| Formula | System | Theory | Remark | ΔEB(Cu 2p3/2) relative to the substrate line [eV] | Initial-state term of ΔEB(Cu 2p3/2) relative to the substrate line [eV] | Final-state (screening) contribution to the Cu 2p3/2 binding energy shift from the substrate line [eV] |
|---|---|---|---|---|---|---|
| pristine Cu2O(111) | surface Cu atom (bonded to 2 H and O, and to Si of the adsorbate; 0.3 Å below the adsorbate-free surface's top heavy atom) beside reacted SiH2(NEt2)2 (split into C8H21N2Si (on Cu and O) and H (on Cu)), θ = 0.81 nm⁻² | r2SCAN ΔSCF on r2SCAN+rVV10 geometries | its lab check passed, but had no case like this; another termination may be more stable; the surface is metastable, as it has a lower form; includes a rearrangement of the slab; other products may be lower; less sure for a transition metal in a compound | 0.71 | 0.19 | 0.52 |